Simulation summary

Si(100)-p(2×2) (clean, buckled dimers), Si atom (in H2ISi; bonded to 2 H and I, and to Si of the surface) of reacted SiH2I2 (split into H2ISi (on Si) and I (on Si)), adsorbed at a surface density of 0.85 × 10¹⁴ per cm²
functional: r2SCAN ΔSCF on r2SCAN+rVV10 geometries
remark: not checked against measurements; other products may be lower
Si 2p3/2 initial-state CLS (vs. Si bonded to 2 H and 2 I in gas-phase SiH₂I₂): 0.07 eV

clean (110) surface of RuAl, Si atom (bonded to 2 N and 2 C) of intact adsorbed SiMe2(NMe2)2, adsorbed at a surface density of 1.00 × 10¹⁴ per cm²
functional: r2SCAN ΔSCF on r2SCAN+rVV10 geometries
remark: not checked against measurements
initial-state part of the Si 2p3/2 shift (relative to Si bonded to 2 N and 2 C in gaseous SiMe2(NMe2)2, after adding the adsorbate-free surface's work function): 2.53 eV